DFT results

With hybrid DFT (HSE06), we obtain for Rb3TlTa2S2Br10 (Pmm2) (remark: doubtful: it includes the strain energy of another functional's geometry) an energy of mixing from Tl2TaSBr5 and Rb2TaSBr5 in the I4mm structure of 0.023 meV/atom.